formula; space group; system; functional; remark; result
VFe2ScN; P4/mmm; -; TM; -; "D(E) averaged from about 0.4 eV below to about 0.4 eV above E_F 0.932 states/eV per atom; spin polarization around the Fermi energy 3.14 %; maximum spin magnetic moment on a single atom 1.653 μ_B"
MnFeIr6Al4; C2/m; -; r2SCAN; -; "D(E) averaged from about 0.4 eV below to about 0.4 eV above E_F 0.188 states/eV per atom; spin polarization around the Fermi energy 43.71 %; Γ-point frequency of the computational cell's topmost phonon branch 403.3 1/cm; maximum spin magnetic moment on a single atom 3.895 μ_B; energy of mixing ΔE_mix (reference states: MnIr3Al2 and FeIr3Al2, both in space group P-3m1) -11.63 meV per atom"
Sr2Ir2GaSi; P4mm; -; HISS; -; D(E) averaged from about 0.4 eV below to about 0.4 eV above E_F 0.408 states/eV per atom
Y3ScO; Pm-3m; -; rVV10; -; D(E) averaged from about 0.4 eV below to about 0.4 eV above E_F 1.204 states/eV per atom
CoPt2; C2/m; -; AM05; -; "D(E) averaged from about 0.4 eV below to about 0.4 eV above E_F 1.182 states/eV per atom; spin polarization around the Fermi energy -35.38 %; maximum spin magnetic moment on a single atom 1.923 μ_B"
SrNiAgSi2; F222; -; AM05; -; D(E) averaged from about 0.4 eV below to about 0.4 eV above E_F 0.549 states/eV per atom
Sc2Au2CuAg; I4/mmm; -; HSE06; -; D(E) averaged from about 0.4 eV below to about 0.4 eV above E_F 0.287 states/eV per atom
Hf6ZnAg5; Cmm2; -; r²SCAN+rVV10; -; D(E) averaged from about 0.4 eV below to about 0.4 eV above E_F 0.450 states/eV per atom
Hf2Ti2In; Immm; -; SCAN+rVV10; -; "D(E) averaged from about 0.4 eV below to about 0.4 eV above E_F 1.000 states/eV per atom; energy of mixing ΔE_mix (reference states: Ti4In and Hf4In, both in space group Immm) -0.671 meV per atom"
La3Tl2Ga; P-3m1; -; PBEsol+D3(BJ); -; D(E) averaged from about 0.4 eV below to about 0.4 eV above E_F 0.867 states/eV per atom
bismuth oxytelluride; Fmmm; -; rMS-RPBEl; -; D(E) averaged from about 0.4 eV below to about 0.4 eV above E_F 0.070 states/eV per atom
CrPd4Au; Pmmm; -; PBEsol; -; "D(E) averaged from about 0.4 eV below to about 0.4 eV above E_F 1.037 states/eV per atom; spin polarization around the Fermi energy 36.70 %; Γ-point frequency of the computational cell's topmost phonon branch 230.7 1/cm; maximum spin magnetic moment on a single atom 2.547 μ_B"
Sn7C; P-43m; -; EV93; -; D(E) averaged from about 0.4 eV below to about 0.4 eV above E_F 0.322 states/eV per atom
Au2AgCd; P4/mmm; -; HSE06; -; "D(E) averaged from about 0.4 eV below to about 0.4 eV above E_F 0.230 states/eV per atom; Γ-point frequency of the computational cell's topmost phonon branch 143.3 1/cm"
TbTlSe2; R-3m; -; PBEsol; -; "D(E) averaged from about 0.4 eV below to about 0.4 eV above E_F 1.398 states/eV per atom; spin polarization around the Fermi energy -98.27 %; maximum spin magnetic moment on a single atom 5.848 μ_B"
Zr5TaAl3C3; Cm; -; r²SCAN+SOC; -; "D(E) averaged from about 0.4 eV below to about 0.4 eV above E_F 0.407 states/eV per atom; energy of mixing ΔE_mix (reference states: Zr2AlC and Ta2AlC, both in space group R3m) -9.546 meV per atom"
LaNiGe3; I4mm; -; r2SCAN; doubtful; D(E) averaged from about 0.4 eV below to about 0.4 eV above E_F 0.254 states/eV per atom
V10InGa; C2/m; -1% biaxial strain in the (100) plane; r2SCAN; -; "D(E) averaged from about 0.4 eV below to about 0.4 eV above E_F 0.874 states/eV per atom; strain energy 2.604 meV per atom; half-trace of the in-plane stress tensor (compression negative) -3.147 GPa"
HfV2PtS8; C2/m; -; MVS; -; "D(E) averaged from about 0.4 eV below to about 0.4 eV above E_F 0.344 states/eV per atom; spin polarization around the Fermi energy 88.12 %; maximum spin magnetic moment on a single atom 1.136 μ_B"
CaY2Zn2Au; I4mm; -; r²SCAN+D3(BJ)-ATM; -; D(E) averaged from about 0.4 eV below to about 0.4 eV above E_F 0.618 states/eV per atom
Y2Zr4Pt5Rh; I4/mmm; -; r2SCAN; -; "D(E) averaged from about 0.4 eV below to about 0.4 eV above E_F 0.727 states/eV per atom; shear modulus (VRH average) 35.84 GPa; polycrystalline Young's modulus (Hill) 99.04 GPa; Γ-point frequency of the computational cell's topmost phonon branch 204.8 1/cm; polycrystalline Poisson's ratio ν (Hill average) 0.382; speed of sound (longitudinal, polycrystalline) 4.041 km s⁻¹"
Ba2SrCu3O6; C2/m; -; HSE06; -; D(E) averaged from about 0.4 eV below to about 0.4 eV above E_F 0.149 states/eV per atom
Tl4O4ClFI2; Fmm2; -; rVV10; -; "D(E) averaged from about 0.4 eV below to about 0.4 eV above E_F 0.188 states/eV per atom; shear modulus (VRH average) 12.26 GPa; polycrystalline Young's modulus (Hill) 32.40 GPa; Γ-point frequency of the computational cell's topmost phonon branch 511.2 1/cm; energy of mixing ΔE_mix (reference states: Tl2O2ClI and Tl2O2FI, both in space group Pmm2) 9.984 meV per atom; polycrystalline Poisson's ratio ν (Hill average) 0.321"
Pt4Pd6LiAg; I4/mmm; -; LDA; -; D(E) averaged from about 0.4 eV below to about 0.4 eV above E_F 1.294 states/eV per atom
BaPdGe3; Fmm2; -; LDA; -; D(E) averaged from about 0.4 eV below to about 0.4 eV above E_F 0.343 states/eV per atom
ZrAg5; P4/mmm; -; r2SCAN; -; D(E) averaged from about 0.4 eV below to about 0.4 eV above E_F 0.494 states/eV per atom
Hf2ZrTi3N6; C2/m; -; r²SCAN+rVV10; -; D(E) averaged from about 0.4 eV below to about 0.4 eV above E_F 0.381 states/eV per atom
Cd3In2GaBi3S3; Cm; on the lattice of Cd3In2GaSb3S3; AM05; -; D(E) averaged from about 0.4 eV below to about 0.4 eV above E_F 0.085 states/eV per atom
Co2ZnGe; Cmmm; -; MS2; -; D(E) averaged from about 0.4 eV below to about 0.4 eV above E_F 0.599 states/eV per atom
WHfMo2S8; P-6m2; on the lattice of WTiMo2S8; HSEsol+SOC; -; D(E) averaged from about 0.4 eV below to about 0.4 eV above E_F 0.076 states/eV per atom
Hf3FeCo2Pt6; C2/m; -; optB88-vdW; -; "D(E) averaged from about 0.4 eV below to about 0.4 eV above E_F 0.621 states/eV per atom; spin polarization around the Fermi energy -69.79 %; maximum spin magnetic moment on a single atom 2.259 μ_B"
PdPtIn2; Immm; -; HSE06; -; D(E) averaged from about 0.4 eV below to about 0.4 eV above E_F 0.268 states/eV per atom